Computed values

Calculations on the gas-phase dissociation AsH2(SiMe3) → AsH(SiMe3) + H with CCSD(T)//ωB97X-D3(BJ) (remark: not checked against measurements) yield a ΔE_diss(0 K) of 3.11 eV.

Calculations on Hg substituting for Si in zinc blende SiGe (F-43m, #216) (an ordered alloy, net spin 2 μB at charge 0 and 1 μB at charge -1) with DD-r2SCAN (remark: the spin is unsure) yield a ΔQ in the one-dimensional configuration coordinate diagram (0/-1) of 2.16 amu^½ Å and a max. atomic displacement, 0/-1 of 0.09 Å.

With DD-RSH-CAM, we obtain for Nb substituting for Ti in rutile titania a nearest-neighbour Nb–O distance, charge state +1 of 1.95 Å, a Nb off-site displacement, q = +1 of 0.01 Å, a nearest-neighbour Nb–O distance, charge state 0 of 1.90 Å and a Nb off-site displacement, q = 0 of 0.04 Å.

With a collision-limit estimate on PBE0-D3(BJ), we obtain for the gas-phase reaction Zr(NMe2)3(SH) → Zr(NMe2)3 + SH (remark: not checked against measurements) a log10 of the upper limit to the high-pressure-limit rate constant (s⁻¹) at 200 °C of -26.5, a log10 of the upper limit to the high-pressure-limit rate constant (s⁻¹) at 300 °C of -18.8 and a log10 of the upper limit to the high-pressure-limit rate constant (s⁻¹) at 400 °C of -13.5.

With HSE06 ΔSCF, we obtain for an N atom (bonded to 3 Si at 1.71 to 1.78 Å; 3.4 Å from the defect's centre; 3.7 Å into the amorphous Si3N4 from the interface) at an N vacancy (charge -3; 5.8 Å into the amorphous Si3N4 from the interface) in a stack of layer of SiO2 on top of Si3N4 (remark: atoms' shifts narrowly missed their lab check; one small model of the interface; atoms move off their sites; not converged with the cell's size) a ΔE_B(N 1s) relative to the same atom in the defect-free system of -1.67 eV.

Calculations on Bi-doped, O-deficient tetragonal Hf0.5Zr0.5O2 (P42/nmc) with Bi on 12.5% of cation sites and compensating vacancies on 3.12% of O sites (stress-free, one quasi-random Hf14Zr14Bi4O62 cell) with r2SCAN+rVV10 (remark: the tetragonal cell is distorted, and is tetragonal only on average) yield an effective coordination number of O of 3.3 and an average bond length l_av of O of 2.150 Å.

Calculations on the reaction Al-O + HBr → Al-Br + H-O of one molecule with one Al-O bond in amorphous Al2O3 (at one 1.91 Å bond picked as typical, with the attacked Al bonded to 5 O, and the leaving O to 4 Al at angles of 91°, 92° and 156° to the bond) with PBE0-D3(BJ) on r2SCAN+rVV10 geometries (remark: a learned potential made the glass; the molecule falls apart with no barrier; the attacked bond doesn't fully break) yield a theoretical E_g(Γ) of the product cell of 5.58 eV.

With ωB97M-V//ωB97X-D3(BJ), we obtain for gaseous FeCpH(CO)2⁻ (anion of: dicarbonyl(cyclopentadienyl)hydridoiron) a ground state multiplicity M of 2.

Calculations on the reaction O-H* + MoCl5 → O-MoCl4* + HCl on amorphous HfO2 with 6.7 OH per nm² (1.19 nm² cell, gas at 10 Pa) with transition-state theory on HSE06-D3(BJ)//r2SCAN+rVV10 (remark: r2SCAN+rVV10 missed its lab check on sticking probabilities; includes a rearrangement of the surface; one patch of a glass that a learned potential made; the saddle may be that of another motion; with estimated vibrations) yield an Arrhenius activation energy for reaction from the adsorbed state (250 °C) of 0.68 eV and a log k (base 10, k in s⁻¹) for the surface reaction from the adsorbed state at 250 °C of 5.4.

With ωB97X-D3(BJ), we obtain for the transition state for Si(CH3)3(OCH3) + SiH3NHSiH3 → Si(CH3)3(N(SiH3)2) + CH3OH in the gas phase (singlet path; second reactant: a molecular model of an imide bridge; surface modeled: silicon nitride) a length of the breaking Si–O bond of 2.02 Å, a MBO of the breaking Si–O bond of 0.56, a length of the breaking H–N bond of 1.18 Å, a MBO of the breaking H–N bond of 0.54, an incipient Si–N bond distance of 1.95 Å and a Mayer bond order of the forming Si-N bond of 0.68.

Calculations on the Cl dopant at the O site of amorphous In-Ga-O with cation ratio In:Ga = 3:1 (mean over sites) with HSE06 hybrid DFT (remark: a learned potential made the glass; not checked against measurements; some sites trap no further electrons; some of its traps are shallow in r2SCAN, and may ionise in a larger cell) yield a transition level (+/-) below E_c of -0.82 eV.

With r2SCAN+rVV10, we obtain for one Cd atom on a suspended graphene membrane with a four-atom pore made by removing one C and the three atoms bonded to it (remark: not checked against measurements; the saddle is unconfirmed) a barrier to cross the sheet from its landing position of 1.22 eV.